Computed values

With DFT-LDA, we obtain for the (001) surface of BaAsF (#63) (8.7 Å thin film) (remark: doubtful) a density of states within about 0.2 eV of the Fermi level of 0.295 states/eV per atom.